Computed values

We ran GGA-PBEsol on ZrAuInTe3(010) surface in P2_1/m, no. 11 (t_film = 8.1 Å) and found that its mean nearest-neighbor separation is 2.788 Å, its slab thickness d between the centres of the outermost atoms is 7.527 Å and its shortest interatomic distance is 2.675 Å. When SnPbK2As2(11-20) surface in P3m1, no. 156 (t_film = 6.3 Å) is calculated with HSE, the mean nearest-neighbor separation is 2.851 Å, the slab thickness d between the centres of the outermost atoms is 5.339 Å and the shortest interatomic distance is 2.555 Å.